According to rev-vdW-DF2, the reaction Ta((CH3)3CN)(N(CH3)2)2(NH3)* → Ta((CH3)3CN)(HN(CH3)2)(N(CH3)2)(NH2)* on N-terminated ε-TaN(10-11) (remark: this method puts whole depositions too far uphill) has an energy change of the surface reaction, each species adsorbed on its own of -0.29 eV.